DFT results

Calculations on cubic VCrMnSi (F-43m) with GGA-PBEsol yield a density of states within about 0.2 eV of the Fermi level of 0.884 states/eV per atom, a mean Fermi velocity of 2.174 10⁵ m/s, a spin polarisation near the Fermi level of -47.46 %, a shear modulus (Hill average) of 114.0 GPa, a Young's modulus (Hill average) of 291.9 GPa and an elastic constant C11 of 331.1 GPa.
With r²SCAN, we obtain for Ca2Sn2SeS3 (I4/mmm) a bulk modulus of 58 GPa.
With r²SCAN+rVV10, we obtain for neutral antisite Sn on the Se sublattice (Sn<sub>Se</sub>) (site 4 of 4) in trigonal Sn<sub>3</sub>PtS<sub>4</sub>Se<sub>4</sub> (P3m1) (48-atom cell) a calculated gap between filled and empty levels of 0.000 eV.
With HSE, we obtain for Se at the S position (Se<sub>S</sub>) in hexagonal Sc<sub>2</sub>S (P6<sub>3</sub>mc) (1 in 8) a density of states within about 0.4 eV of the Fermi level of 0.712 states/eV per atom.
With HSE, we obtain for Sc substituting for W in scheelite SrWO4 (I41/a) (1 in 10) a lattice constant a of 5.458 Å, a lattice constant c of 11.95 Å, a mean distance from the doped site to its 4 nearest neighbours of 2.038 Å and a change in volume per atom of 0.043 %.
With r²SCAN, we obtain for a (1 0 1)-oriented tetragonal CaCu<sub>8</sub>As<sub>4</sub> surface (I4/m) (10.7 Å film) a surface energy of 1.03 J/m².
Calculations on Sb at the As position (Sb<sub>As</sub>) in orthorhombic Ga<sub>3</sub>AlP<sub>2</sub>As<sub>2</sub> (Amm2) (1 in 8) with HSE yield a substitution energy of 0.87 eV.
Calculations on orthorhombic SeO<sub>2</sub> (Pmc2<sub>1</sub>) with GW (G0W0@r²SCAN) yield an onset of strong absorption (10 per μm) of 6.320 eV, a reflectance at 589 nm of 10.56 %, a refractive index at 589 nm of 1.963, an extinction coefficient at 589 nm of 0.000, a refractive index at 193 nm of 3.149 and an extinction coefficient at 193 nm of 0.322. Measurements on SeO2 (P42/mbc) find a refractive index of 1.76 (at 589 nm).
Calculations on tetragonal PtPdSi (P4/nmm) with r²SCAN yield a lattice constant a of 3.817 Å and a lattice constant c of 6.198 Å.
With DFT-LDA, we obtain for the (100) surface of UAsS (P4/nmm) (5.7 Å film) a density of states within about 0.2 eV of the Fermi level of 2.277 states/eV per atom, a spin polarisation near the Fermi level of 83.05 % and a largest spin moment on one atom of 1.815 μB.
With PBEsol+SOC, we obtain for a (1 0 0)-oriented tetragonal GdVO<sub>4</sub> surface (I4<sub>1</sub>/amd) (3.6 Å film) a largest spin moment on one atom of 6.730 μB and a largest orbital moment on one atom, in size of 0.021 μB.
With rev-vdW-DF2, we obtain for a (1 1 0)-oriented cubic Sr<sub>2</sub>PdAg surface (Fm-3m) (5.3 Å film) (remark: doubtful: it includes the strain energy of another functional's geometry) a surface energy of 0.59 J/m².